Simulation summary

We ran ωB97M-V//r2SCAN+rVV10 on Sn(NEtMe)4 adsorbed on α-cristobalite SiO2(101) with 4.9 single silanols per nm² (coverage 0.61 per nm², intact) (remark: the same calculation in r2SCAN+rVV10 missed its lab check) and found that its adsorption energy, defined as E(adsorbate/surface) − E(surface) − E(free adsorbate) is -1.44 eV. When SiI4 adsorbed on fluorinated α-Al2O3(0001), with 15.3 bridging F per nm² (coverage 0.73 per nm², intact) is calculated with RPBE-D3//r2SCAN+rVV10 (remark: not checked against measurements), the adsorption energy, defined as E(adsorbate/surface) − E(surface) − E(free adsorbate) is -0.48 eV.